DFT results

According to r2SCAN, Ba2RhNbO6 (space group Fm-3m) has an E_f of -2.67 eV atom⁻¹.
According to HSE06 with spin-orbit coupling, Cs2AlH3 (space group P63mc) has an Eg,dir − Eg (HSE06+SOC) of 0.00 eV and a HSE06 band gap reduction due to spin-orbit coupling of 0.00 eV.
According to PBEsol, Rb3YF6 (space group P21/c) has an E_f of -3.32 eV atom⁻¹.
At the r²SCAN+D4 level, LuOCl (space group R-3m) (orbitals: Cl Lu O) shows a share of Lu f at the bottom of a free layer's empty states of 0.0 %, a proportion of oxygen s states at the bottom of the conduction band of a free-standing single layer of 0.0 % and an O p-projected share of the lowest unoccupied states of the isolated monolayer of 11 %.
According to HSE06, Na3PO4 (space group P-43n) has a theoretical Eg^dir of 5.68 eV.
According to PBE, EuAu2 (space group Imma) has an E_f of -0.78 eV atom⁻¹.
According to PBEsol, at 300 K with vibrations, CsTlO2 (space group R-3m) has an atomic volume at 300 K with phonon contributions (PBEsol) of 18.27 Å^3/atom.
According to r2SCAN, Tb2Pd7Au7 (space group P-42m) has an E_f of -0.47 eV atom⁻¹.
According to r2SCAN, TlAg3O3 (space group C2/c) has a ρ of 8.82 g cm⁻³, an E_hull (compound itself excluded from the hull) of 24 meV atom⁻¹, a crystal binding energy relative to isolated atoms of 3.10 eV atom⁻¹ and a density of states at the Fermi energy of 0.13 per eV per atom.
According to r2SCAN, BaSrTiGeO6 (space group R3m) has a magnetic moment of 0.00 μB/atom.
According to r2SCAN, TiSnO4 (space group P2/c) has an average volume per atom of 11.0 Å^3/atom.
At the HSE06 level, Li2AlMoO4 (space group R-3m) shows an E_f of -2.33 eV atom⁻¹.
At the r²SCAN+U+rVV10 level, Cs3Mo2Br9 (space group R3m) shows a maximum atomic magnetic moment μ_max of 2.23 μB, a magnetic polarization J of 0.00 T and an energy of the lowest non-ferromagnetic order relative to the ferromagnetic state of -32 meV per magnetic atom.
At the r2SCAN level, V2Ga3 (space group P4/m) shows a theoretical band gap of 0.00 eV.
According to PBE, orthorhombic MnNiSi has a magnetic moment of 0.93 μB/atom. When it is measured, the saturation moment per atom is 0.837 μB (orthorhombic Co2P type, powder, Faraday method).
According to r²SCAN+rVV10, TlGaS2 (space group I4/mcm) has a ρ of 6.01 g cm⁻³, an E_hull (compound itself excluded from the hull) of 32 meV atom⁻¹ and a crystal binding energy relative to isolated atoms of 3.61 eV atom⁻¹. Experiment gives TlGaS2 (C2/c) a density of 5.72 g/cm³ (single crystal, 293 K).
According to r2SCAN, LaTiO3 (space group R-3c) has a minimum plasma frequency over all directions of 1.60 eV, a ħω_p (largest principal component) of 1.74 eV, an rms group velocity of electrons at the Fermi energy of 1.69 10⁵ m/s, a ρλ of 37.4 10⁻¹⁶ Ω m², a ρλ figure of merit along the optimum axis of 33.5 10⁻¹⁶ Ω m² and a highest ρλ among the transport axes of 39.7 10⁻¹⁶ Ω m².
According to HSEsol, Li2BaAs2 (space group I4/mmm) has a theoretical Eg^dir of 0.94 eV, a ρ of 4.69 g cm⁻³ and an E_hull (compound itself excluded from the hull) of -39 meV atom⁻¹.
According to r²SCAN+U, Zn3NiO4 (space group Cm) has an average volume per atom of 11.7 Å^3/atom.
According to r²SCAN+rVV10, Rb2CdO2 (space group Pbcn) has a ρ of 5.06 g cm⁻³, an E_hull (compound itself excluded from the hull) of -20 meV atom⁻¹ and a crystal binding energy relative to isolated atoms of 3.03 eV atom⁻¹.
According to r²SCAN+rVV10, Na2PdBr5 (space group P-1) has a ρ of 4.11 g cm⁻³, an E_hull (compound itself excluded from the hull) of 26 meV atom⁻¹ and a crystal binding energy relative to isolated atoms of 2.82 eV atom⁻¹.
At the r²SCAN+D4 level, Ag2BiTeI3 (space group Pm) shows an average volume per atom of 37.0 Å^3/atom.
At the r2SCAN level, CuMgMn4Ge2O12 (space group P1) shows a ρ of 5.39 g cm⁻³, an E_hull (compound itself excluded from the hull) of 48 meV atom⁻¹ and a crystal binding energy relative to isolated atoms of 4.96 eV atom⁻¹.
At the r²SCANh level, Li3CuO2 (space group Ibam) shows an E_f of -1.64 eV atom⁻¹.